Computed values

Ga3AuO6 (P2/m, #10)
functional: DFT-HSE06
calculated band gap: 3.2 eV

molybdenum dioxide (MoO2) (I41/amd, #141)
functional: r2SCAN+U
bulk modulus: 181 GPa

MgMnSiO4 (Pnma)
functional: r2SCAN+U+rVV10
density: 3.71 g/cm³
energy above competing phases: -4 meV/atom

Cs2HgSnTe4 (I-42m)
functional: r2SCAN+rVV10
shear modulus: 10 GPa
Young's modulus: 26 GPa